Calculated properties

We ran harmonic transition-state theory on RPBE//rev-vdW-DF2 on the reaction (Cp)* → cyclo[CCHCHCHCH]* + H* on Al/Co-terminated CoAl(110) and found that its log10 of the forward rate constant in s⁻¹ (200 °C) is 7.9, its log10 of the forward rate constant in s⁻¹ (300 °C) is 8.9, its log10 of the forward rate constant in s⁻¹ (400 °C) is 9.7 and its log10 of the backward rate constant in s⁻¹ (300 °C, per site at unit coverages) is 9.0.
When the carbon-fluorine pair (C_O–F_i) in baddeleyite-type HfO2 (charge 0, spin 1/2, on the O site with 3 Hf at a mean 2.08 Å, about C1 symmetry, nucleus: Hf with 7 O at 2.09 to 2.27 Å and 1 C at 2.21 Å, 2.21 Å from the atom with the most spin) is calculated with hybrid DFT (HSE06) (remark: a lower, rearranged state exists), the net spin on the atom (in its Voronoi cell) is -0.013 electrons, the net s spin on the atom (in its PAW sphere) is -0.001 electrons, the net p spin on the atom (in its PAW sphere) is -0.001 electrons and the net d spin on the atom (in its PAW sphere) is -0.013 electrons.
When ZrSi2-type LuGe2 is calculated with r2SCAN + Boltzmann transport (remark: this method missed its lab check), the phonon-limited resistivity at 673 K (along a) is 50.8 μΩ cm, the phonon-limited resistivity at 673 K (along b) is 107 μΩ cm, the phonon-limited resistivity at 673 K (along c) is 38.3 μΩ cm and the phonon-limited resistivity at 673 K (averaged over directions) is 54.4 μΩ cm.
We ran RPBE//rev-vdW-DF2 on BBB adsorbate on Si-terminated RhSi(011) with the MnP structure (lattice axes b < a < c) (remark: the same calculation in rev-vdW-DF2 missed its lab check) and found that its formation energy (against BH3(g) and H2(g)) is -0.72 eV.
When interstitial hydrogen near the Si3N4/Si(001) heterointerface (0.5 Å into Si from interface 1, 1 N bond(s) at q = +1, 2 Si bond(s) at q = -1) is calculated with hybrid DFT (HSE06) (remark: one site in one model; the H stays a proton, with its electrons on the stack's own atoms; this method missed its lab check), the isotropic Si-29 hyperfine coupling of the atom with the most spin (charge state 0) is -293.0 MHz.
We ran transition-state theory on r2SCAN+rVV10 on the reaction Ti(NMe2)4 → Ti(NMe2)3* + NMe2* (Ti(NMe2)4 = tetrakis(dimethylamido)titanium) on pristine Co(0001) (0.84 nm² supercell, gas pressure 10 Pa) (remark: this method missed its lab check on sticking probabilities; crowded by its periodic images; the product can fall back, so it assumes a further step that takes 1 s; the saddle may be that of another motion) and found that its log10 of the net rate per site in s⁻¹, ignoring competing reactions (150 °C) is -0.2, its log10 of the net rate per site in s⁻¹, ignoring competing reactions (250 °C) is -0.1, its log10 of the net rate per site in s⁻¹, ignoring competing reactions (350 °C) is -1.0 and its log10 of the net rate per site in s⁻¹, ignoring competing reactions (450 °C) is -3.3.
When the gas-phase electron–CF3O collision process yielding the COF2⁺ fragment ion, a neutral F atom and 2 free electrons (parent molecule: trifluoromethoxy radical) is calculated with ωB97M-V//ωB97X-D3(BJ) (remark: not checked against measurements), the thermochemical threshold energy at 0 K is 13.90 eV.
We ran DFT (LDA) on wurtzite GaN with Be on 12.5% of the cation sites and Sn on 12.5% of the cation sites (stress-free, one quasi-random Ga36Be6Sn6N48 cell) (remark: not checked against measurements) and found that its lattice constant a is 3.153 Å and its lattice constant c is 5.125 Å.
We ran DFT (r2SCAN) on an O atom (bonded to 2 In and 1 Ga; 2.66 Å from the defect) at an O vacancy holding one H (charge +1; as H on metal; the missing O was bonded to 1 In and 2 Ga; nearest metals Ga at 1.8 Å, In at 2.1 Å, Ga at 2.8 Å, Ga at 3.2 Å and Ga at 3.2 Å) in amorphous 1:3:2 indium-gallium-zinc oxide (remark: not checked against measurements; a learned potential made the glass; without the cell's charged background, about 0.2 eV higher per unit of positive charge; with the core hole its sign may differ) and found that its initial-state O 1s binding-energy shift (relative to its element's mean in the defect-free film) is -0.10 eV and its initial-state O 1s binding-energy shift (relative to the same atom without the defect) is -0.17 eV.
We ran RPBE on r2SCAN+rVV10 geometries on one Ga adatom on unsupported graphene with a double vacancy whose 4 dangling bonds are each capped by one H (remark: the same calculation in r2SCAN+rVV10 missed its lab check) and found that its binding energy (at its deepest site, against the free atom, positive if bound) is 0.55 eV, its energy relative to the free atom (at the transition state for passing through) is 1.25 eV, its energy relative to an adatom on the pristine sheet (at its deepest site) is -0.07 eV and its energy relative to an adatom on the pristine sheet (at the transition state for passing through) is 1.73 eV.
We ran LAK on r2SCAN geometries on an O atom (bonded to 3 In and 1 Zn; to 3 In without the defect; 3.90 Å from the defect) at interstitial H (charge +1; as a hydroxyl; nearest metals Zn at 2.4 Å, Zn at 2.5 Å, Zn at 2.7 Å, In at 3.1 Å and Ga at 3.4 Å) in low-density a-InGaZnO4 (ρ = 5.53 g/cm³) (remark: such values missed their lab check; a learned potential made the glass; includes a lasting rearrangement of the glass) and found that its quadrupole coupling C_Q of ¹⁷O is 2.23 MHz.
When the bond-breaking step RuO4* → RuO3* + O* on oxygen-precovered ruthenium (10-15), 8.9 O nm⁻² (supercell area of 1.35 nm²) is calculated with harmonic transition-state theory on optB88-vdW//rev-vdW-DF2 (remark: the same calculation in rev-vdW-DF2 missed its lab check on clean surfaces' barriers; the layer rearranges into a higher form than its reference, and a lower one may exist; the barrier may be too high, as the path starts above the reactants' lowest state; the search may have missed a lower arrangement of the layer; the saddle is mainly another motion than the bond's breaking; may be too fast, as any rise to the separated fragments isn't counted), the log10 of the forward rate constant in s⁻¹ (200 °C) is 5.9, the log10 of the forward rate constant in s⁻¹ (300 °C) is 7.2 and the log10 of the forward rate constant in s⁻¹ (400 °C) is 8.1.
When HF-mediated Si–O cleavage in the SiF3-OAs(OH)2 model of arsenic-doped oxide in aqueous solution (3 additional explicit H₂O, etchant at 1 mol L⁻¹, associative reaction path) is calculated with ωB97M-V/C-PCM//B3LYP-D4 (remark: this method missed its lab check; the change with temperature is unreliable), the log10 of the Eyring rate per bond in s⁻¹ (80 °C, 1 mol/L of etchant) is 4.3.
When the gas-phase reaction GeH4 + H2S → GeH3(SH) + H2 is calculated with transition-state theory on PBE0-D3(BJ) (remark: not checked against measurements; the barrier from the reactants' complex may be much higher), the log10 of the rate per molecule in s⁻¹ under 100 Pa of the co-reactant (200 °C) is -18.4, the log10 of the rate per molecule in s⁻¹ under 100 Pa of the co-reactant (300 °C) is -14.4 and the log10 of the rate per molecule in s⁻¹ under 100 Pa of the co-reactant (400 °C) is -11.6.
When Ru_3 cluster on 1L-WS2 (lowest-energy isomer identified, without surface reaction) is calculated with rev-vdW-DF2 (remark: the same calculation in r2SCAN+rVV10 missed its lab check), the binding energy per atom against isolated adatoms (positive if bound) is 1.04 eV, the energy per atom relative to the bulk metal is 3.25 eV and the binding energy per atom against free atoms (positive if bound) is 3.91 eV.
We ran PBEsol on HSE06 geometries on the vacancy-hydrogen pair (v_Si–H_i) in 4H-SiC [#186] (polytype 4H, defect charge -1, total spin 1, occupying the hexagonal silicon lattice site, point group close to C3v) and found that its net spin on all the C atoms is 1.81 electrons, its net spin on all the H atoms is 0.04 electrons and its net spin on all the Si atoms is 0.15 electrons.